First-principles data

Ca2Y4SO7 (R3m) was studied in r2SCAN, where its lowest optical phonon at the zone centre (negative if imaginary) equals 76.68 cm⁻¹, its mean electronic relative permittivity equals 3.766, its long-wavelength refractive index (mean over directions) equals 1.940 and its birefringence (extraordinary less ordinary index) equals 0.021.

MoTaNbC3 (P-3m1) was studied in PBEsol, where its elastic constant C33 equals 557.9 GPa, its elastic constant C44 equals 259.4 GPa, its Poisson's ratio (Hill average) equals 0.244, its longitudinal speed of sound in a polycrystal equals 7.687 km/s, its transverse speed of sound in a polycrystal equals 4.475 km/s and its elastic Debye temperature equals 670.8 K.

tetragonal BaPbO3 (I4/mcm) (+1% biaxial strain in the (100) plane) was studied in r2SCAN, where its lattice constant c equals 8.794 Å, its density equals 8.179 g/cm³, its mean distance to the nearest neighbour equals 2.292 Å, its shortest distance from Ba to its first shell of neighbours equals 2.785 Å, its longest distance from Ba to its first shell of neighbours equals 3.038 Å and its strain normal to the (100) plane equals -0.862 %. In experiments on unstrained BaPbO3 (perovskite type), the density is 8.352 g/cm³ (X-ray cell volume).

Sc4CS3 (Cmmm) was studied in TM, where its energy of formation equals -1.76 eV/atom.

MgCu2SiS4 (I-42m) (+2.25% equibiaxial strain in (001)) was studied in r2SCAN, where its energy relative to the unstrained cell equals 5.606 meV/atom and its mean in-plane stress, positive in tension equals 2.122 GPa.

NbCo4Al5 (P4/mmm) was studied in PBEsol, where its density of states within about 0.2 eV of the Fermi level equals 0.531 states/eV per atom, its shear modulus (Hill average) equals 111.1 GPa, its Young's modulus (Hill average) equals 277.1 GPa, its elastic constant C11 equals 310.0 GPa, its elastic constant C12 equals 116.8 GPa and its elastic constant C13 equals 130.5 GPa.

Co2Zn2Ge (P-3m1) was studied in r2SCAN-L (remark: doubtful: the average over energy may be far from the value at the Fermi level itself, and can even change the other way), where its density of states within about 0.2 eV of the Fermi level equals 0.642 states/eV per atom.

Within HSE06+D3(BJ), SbN2F5 (Immm) (remark: without LO-TO splitting) is found to have a top optical phonon of 2481 cm-1.